Computed values

Crystal  Case  Functional  Remark  Result
amorphous Ga-Zn oxide (Ga:Zn = 1:2)  O atom (bonded to 1 Ga and 2 Zn; 3.24 Å from the defect) at an O vacancy holding one H (charge +1; as H on metal; the missing O was bonded to 1 Ga and 3 Zn; nearest metals Ga at 1.8 Å, Zn at 2.0 Å, Zn at 2.3 Å, Zn at 3.1 Å and Ga at 3.4 Å)  HSE06 on r²SCAN geometries  such values missed their lab check; a learned potential made the glass; includes a lasting rearrangement of the glass  nuclear quadrupole coupling constant C_Q of ¹⁷O 6.83 MHz
sodium-doped Hf₀.₅Zr₀.₅O₂, antipolar orthorhombic phase (Pbca), 6.25% of cation sites doped, 4.69% of oxygen sites vacant as compensation  stress-free, one quasi-random Hf15Zr15Na2O61 cell  r²SCAN+rVV10  -  mean qB(Na) 0.88 e; mean qB(Hf) 2.72 e; mean qB(Zr) 2.67 e; mean qB(O) -1.35 e
strontium and titanium co-doped zinc blende GaN, 25 at.% Sr and 25 at.% Ti on the cation sublattice  stress-free, one quasi-random Ga24Sr12Ti12N48 cell  HSE06 on r²SCAN+rVV10 geometries  not checked against measurements  valence-band maximum relative to that of the wurtzite phase, aligned at the anions 0.32 eV; conduction band edge position relative to the wurtzite conduction band edge, aligned at the anions -0.45 eV
a-Al₂O₃/a-InGaZnO₄ stack  O atom (bonded to 3 Al at 1.73 to 1.90 Å; 4.3 Å from the defect's centre; 2.1 Å into the amorphous Al2O3 from the interface) at an O vacancy with 2 N in place of 2 O beside it (charge 0; 0.6 Å into the amorphous InGaZnO4 from the interface) in a stack  PBEsol ΔSCF on HSE06 geometries  atoms' shifts narrowly missed their lab check; one small model of the interface; includes a wider rearrangement of the stack  O 1s core-electron binding energy shift (ΔCEBE), zeroed at the interior average of the amorphous Al₂O₃ film without the defect -0.65 eV; initial-state (IS) core-level shift ΔEIS of O 1s, with the mean binding energy inside the defect-free amorphous Al₂O₃ taken as zero -0.73 eV; final-state term in ΔEB(O 1s), taking the interior mean of the defect-free amorphous Al₂O₃ as zero 0.08 eV
Cu adatom on monolayer WS₂, biaxial tensile strain ε = 3%, single-adatom limit  -  transition-state theory on HSE06//r²SCAN+rVV10 with r²SCAN+rVV10's prefactor  the same calculation in r2SCAN+rVV10 missed its lab check on barriers  hopping rate per path in the easiest direction at 25 °C 7.8e+08 s⁻¹; hopping rate per path in the easiest direction at 100 °C 4.5e+09 s⁻¹; hopping rate per path in the easiest direction at 250 °C 3.3e+10 s⁻¹; hopping rate per path in the easiest direction at 400 °C 1e+11 s⁻¹
w-AlN  Hf-B pair (Hf_Al–B_Al), charge 0, spin 1/2, about C1 symmetry, nucleus: Al with 4 N at 1.87 to 1.89 Å, 3.06 Å from the atom with the most spin  HSE  the isotropic part lacks core polarization  ²⁷Al principal hyperfine constant Aii (smallest in magnitude) 34.7 MHz; intermediate-magnitude principal component of A(²⁷Al) 35.4 MHz; largest-magnitude principal value of the ²⁷Al hyperfine tensor 36.0 MHz
low quartz (O₂Si)  Sn-S pair (Sn_Si–S_O), charge +1, spin 1/2, about C1 symmetry, nucleus: O with 2 Si at 1.62 Å, 3.3 Å from the atom with the most spin  DD-PBE0 on HSE06 geometries  -  a_iso(¹⁷O) -6.15 MHz; ¹⁷O anisotropic HFCC A_aniso (A∥ = A_iso + 2A_aniso) -1.79 MHz; ¹⁷O quadrupole coupling constant -5.30 MHz; Voronoi spin population of the atom 0.013 electrons
Sc substituting for one Si atom in the outermost atomic layer of Si-terminated ZrSi₂(021)  axes c < a < b  rev-vdW-DF2  -  height h of Sc above the top atoms of the bare surface 0.54 angstrom; shift of Sc from its lattice site 0.74 angstrom; d_min(Sc–Si) 2.69 angstrom; d_min(Sc–Zr) 3.01 angstrom; atoms-in-molecules (AIM) charge of scandium 0.93 e; maximum atomic displacement d_max in the host 0.28 angstrom